Within r2SCAN meta-GGA, Y3Ir3Sn [No. 63] is found to have a lowest zone-centre optic mode frequency (negative when imaginary) of 26.38 1/cm.

Li2CdSi [No. 216] was studied in DFT (PBEsol), where its lowest zone-centre optic mode frequency (negative when imaginary) equals 203.1 1/cm.

Within PET-MAD-S 1.6 (machine-learned potential), HfPd2Cu [No. 139] is found to have a lowest zone-centre optic mode frequency (negative when imaginary) of 129.5 1/cm.

CaLi4Sb2 [R-3m] was studied in SevenNet-0 (machine-learned potential), where its lowest zone-centre optic mode frequency (negative when imaginary) equals 55.52 1/cm.

Within vdW-DF-cx, BaCu2S2 [I4/mmm] (-1.5% uniaxial strain along [110]) is found to have a lowest zone-centre optic mode frequency (negative when imaginary) of 80.20 1/cm.

Within EAM (force field), Ti3MoCu3 [No. 160] is found to have a lowest zone-centre optic mode frequency (negative when imaginary) of 43.33 1/cm.

Within rVV10, C8H10N2O3 [No. 9] (at 4 GPa) is found to have a lowest zone-centre optic mode frequency (negative when imaginary) of 73.90 1/cm.

Co2O3 [No. 206] (cell parameters taken from Mn2O3) was studied in r2SCAN meta-GGA, where its lowest zone-centre optic mode frequency (negative when imaginary) equals -85.58 1/cm.

Within DFT-LDA, PbS2 [No. 14] is found to have a lowest zone-centre optic mode frequency (negative when imaginary) of 21.74 1/cm.

In3GaAl2As6 [No. 8] was studied in DFT (PBEsol), where its lowest zone-centre optic mode frequency (negative when imaginary) equals 44.01 1/cm, its E_onset (α = 10 μm⁻¹) equals 1.756 eV, its reflectance at 589 nm equals 42.61 %, its n at 589 nm equals 4.343, its extinction coefficient at 589 nm equals 1.312 and its n at 193 nm equals 0.995.

EuMg5Ga2 [No. 71] was studied in SevenNet-0 (machine-learned potential), where its lowest zone-centre optic mode frequency (negative when imaginary) equals 53.41 1/cm.

In6PAs5 [No. 21] was studied in SOGGA11, where its lowest zone-centre optic mode frequency (negative when imaginary) equals 22.96 1/cm.